When CdSc4Te7 (space group P-3m1, no. 164) (fixed GeSc4Te7 cell) is calculated with GGA-PBE, the calculated band gap is 0.3 eV.